The reaction Hf(NO3)4 → Hf(NO3)3* + NO3* at a full inhibitor layer of acetic acid (bound by AcOH + OH* → C2H3O2* + H2O; 6.7 per nm²), less one molecule per cell, on a-HfO₂ with an OH site density of 6.7 sites/nm² (1.19 nm² supercell) was studied in optB88-vdW//r2SCAN+rVV10 (remark: not checked against measurements; one patch of a glass that a learned potential made), where its ΔE, separated reactants → adsorbed products equals -0.53 eV. The reaction Ru(EtCp)2 → C14H17Ru* + H* (by C-H scission, with the H going to the surface's O; Ru(EtCp)2 = bis(ethylcyclopentadienyl)ruthenium) on Mo(110), with half a layer of O in threefold hollows (2×1) (1.12 nm² cell) was studied in r2SCAN+rVV10 (remark: not checked against measurements), where its ΔE, separated reactants → adsorbed products equals -0.97 eV. TiBr4 adsorbed on a full inhibitor layer of (dimethylamino)trimethylsilane (bound by SiMe3(NMe2) → SiC5H14N* + ½ H2; 1.9 per nm²), less one molecule per cell, on bare Ru(0001) surface (1.57 nm² supercell) was studied in r2SCAN+rVV10 (remark: not checked against measurements), where its adsorption energy for molecular (undissociated) adsorption, negative if favorable equals -4.43 eV. Within optB88-vdW//r2SCAN+rVV10, the reaction MoOCl4 → MoOCl3* + Cl* (opening one of the surface's Si-Ge bonds) on dimerized (100) face of Si₀.₅Ge₀.₅ (2×1 reconstruction, every dimer atom singly H-terminated) (1.22 nm² supercell) (remark: not checked against measurements; one random arrangement of the alloy; other bonds change too) is found to have a ΔE, separated reactants → adsorbed products of -0.91 eV. MoCl5 adsorbed on a full inhibitor layer of phenylphosphonic acid (bound by PhPO3H2 + OH* → PC6H6O3* + H2O; 3.6 per nm²), less one molecule per cell, on a-Al₂O₃ with an OH site density of 7.2 sites/nm² (1.11 nm² supercell) was studied in HSE06-D3(BJ)//r2SCAN+rVV10 (remark: not checked against measurements; one patch of a glass that a learned potential made; the reference layer relaxed to a lower form; the slab has a lower form), where its adsorption energy for molecular (undissociated) adsorption, negative if favorable equals -1.26 eV. Within transition-state theory on HSE06-D3(BJ)//r2SCAN+rVV10, the reaction [C8H17O3P]H* + HfCp(NMe2)3 → [C8H17O3P]Hf(C5H5)(NMe2)2* + HNMe2 (HfCp(NMe2)3 = (cyclopentadienyl)tris(dimethylamido)hafnium) at a full inhibitor layer of octylphosphonic acid (bound by OctPO3H2 + NH2* → PC8H18O3* + NH3; 4.3 per nm²) on amorphous Si3N4 with 4.3 NH2 and 4.3 NH per nm² (1.16 nm² cell, gas at 10 Pa) (remark: not checked against measurements; from a constrained structure, not a true saddle; its edge-sharing tetrahedra may be unusually reactive; one patch of a glass that a learned potential made; the slab has a lower form; with estimated vibrations) is found to have an Arrhenius activation energy referenced to the adsorbed state at 250 °C of 5.77 eV, a log10[k(250 °C)/s⁻¹] for the adsorbed precursor state reacting of -44.6 and a log10 of the reaction probability at 250 °C of -58.8. Within transition-state theory on optB88-vdW//r2SCAN+rVV10, the reaction [C2H3O2]* + RuCpEt(CO)2 → [C2H3O2]Ru(C5H5)Et(CO)* + CO (RuCpEt(CO)2 = dicarbonyl(cyclopentadienyl)(ethyl)ruthenium) at a full inhibitor layer of acetic acid (bound by AcOH → C2H3O2* + ½ H2; 5.6 per nm²) on pristine TiN(100) (cell footprint 1.78 nm², gas pressure set to 10 Pa) (remark: not checked against measurements; from a constrained structure, not a true saddle; with estimated vibrations) is found to have a log10[k(250 °C)/s⁻¹] for the adsorbed precursor state reacting of -36.7. The reaction O-H* + Mo(MeCp)(CO)2(NO) → O-Mo(CO)2(NO)* + MeCpH (Mo(MeCp)(CO)2(NO) = dicarbonyl(methylcyclopentadienyl)(nitrosyl)molybdenum) on model native oxide of Mo: a-MoO₃, 4.1 OH nm⁻² (1.46 nm² supercell) was studied in optB88-vdW//r2SCAN+rVV10 (remark: not checked against measurements; a structure isn't fully relaxed; one patch of a glass that a learned potential made), where its reaction energy including product desorption, relative to the separated reactants equals -0.15 eV and its energy of desorption of the volatile product equals 1.01 eV. Within transition-state theory on ωB97M-V//r2SCAN+rVV10, the reaction O-[C10H23Si]* + Hf(NMe2)4 → O-Hf(NMe2)3* + [C10H23Si]NMe2 (Hf(NMe2)4 = tetrakis(dimethylamido)hafnium) at a full inhibitor layer of (dimethylamino)dimethyl(octyl)silane (bound by SiMe2(nOct)(NMe2) + H* → SiC10H23* + C2H7N; 2.8 per nm²), less one molecule per cell, on a-SiO₂ with an OH site density of 4.1 sites/nm² (cell footprint 1.45 nm², gas pressure set to 10 Pa) (remark: not checked against measurements; a higher saddle may lie on the way; an unconfirmed saddle; one patch of a glass that a learned potential made; other bonds change too; the reference layer relaxed to a lower form; the separated products may be too high; the slab has a lower form; with estimated vibrations) is found to have a log10 of the site-normalised net rate (s⁻¹) at 150 °C, parallel reactions not considered of -24.7, a log10 of the site-normalised net rate (s⁻¹) at 250 °C, parallel reactions not considered of -21.2 and a log10 of the site-normalised net rate (s⁻¹) at 350 °C, parallel reactions not considered of -18.8. The reaction Si-H* + Ru(tmm)(CO)3 → Si-Ru(CO)3(tmm·H)* (Ru(tmm)(CO)3 = tricarbonyl(trimethylenemethane)ruthenium) on Si(100)-(2×1), with one H on each dimer atom (1.18 nm² cell, gas at 10 Pa) was studied in transition-state theory on optB88-vdW//r2SCAN+rVV10 (remark: r2SCAN+rVV10 missed its lab check on sticking probabilities; from a constrained structure, not a true saddle; with estimated vibrations), where its lg(k_rev/s⁻¹), T = 250 °C equals -9.4 and its log10 of the reaction probability at 250 °C equals -13.9. MoF6 adsorbed on bare Rh(111) surface (0.99 nm² supercell) was studied in r2SCAN+rVV10 (remark: r2SCAN+rVV10's magnetism here may be an artefact), where its change in the cell's dipole moment on adsorption (positive if its positive end points outward) equals -0.44 e Å, its work function change upon adsorption equals 0.78 eV, its ZPE correction to E_ads equals -0.03 eV and its harmonic ΔS of adsorption at 250 °C and 1 bar equals -145 J/(mol K). Within transition-state theory on HSE06-D3(BJ)//r2SCAN+rVV10, the reaction Ru(tmm)(CO)3 → C7H5O3Ru* + H* (by C-H scission, and then H2O leaves to the gas; Ru(tmm)(CO)3 = tricarbonyl(trimethylenemethane)ruthenium) at a full inhibitor layer of ethanol (bound by EtOH + OH* → C2H5O* + H2O; 5.7 per nm²), less one molecule per cell, on wurtzite CoO(0001) with 5.7 bridging OH per nm² (a model of cobalt's native oxide) (1.40 nm² cell, gas at 10 Pa) (remark: not checked against measurements; from a constrained structure, not a true saddle; other bonds change too; the inhibitors move aside, over an unknown barrier; with estimated vibrations) is found to have a log10 of the site-normalised net rate (s⁻¹) at 150 °C, parallel reactions not considered of -24.6, a log10 of the site-normalised net rate (s⁻¹) at 250 °C, parallel reactions not considered of -20.0 and a log10 of the site-normalised net rate (s⁻¹) at 350 °C, parallel reactions not considered of -16.9.